When monoclinic Ba$_{2}$SrMgSe$_{4}$ (P2/m, no. 10) is calculated with GLLB-SC, the effective mass of electrons is 0.45 m₀. We ran PET-MAD-S 1.6 (machine-learned potential) on MoSe2F (R-3m) and found that its mean atomic volume is 19.3 Å³/atom. When orthorhombic Zn$_{2}$TaN$_{3}$ (Cmc2$_{1}$, no. 36) is calculated with r²SCAN, the mean atomic volume is 12.7 Å³/atom. When tetragonal W$_{2}$RuAg (P4/mmm, no. 123) is calculated with PET-MAD-S 1.6 (machine-learned potential), the formation energy per atom is 0.56 eV per atom. We ran GGA-PBEsol on tetragonal HfPtCo$_{2}$Ni$_{2}$ (P-4m2, no. 115) (4 + 4 superlattice) and found that its density of states within about 0.4 eV of the Fermi energy is 1.218 states/eV per atom, its spin polarization around the Fermi energy is -41.54 % and its maximum spin magnetic moment on a single atom is 1.411 μB. We ran r²SCAN on orthorhombic MoWIrPt$_{5}$ (Amm2, no. 38) (1 + 1 superlattice) and found that its average bond length from W to its 12 closest atoms is 2.768 angstrom. We ran HSE06+D3 on 4H-tin disulfide and found that its harmonic mean of the directional hole effective masses is 0.584 m₀. When monoclinic In$_{2}$Ga$_{2}$P$_{2}$AsSb (C2, no. 5) (1 + 1 superlattice) is calculated with r²SCAN, the harmonic mean of the directional hole effective masses is 0.114 m₀.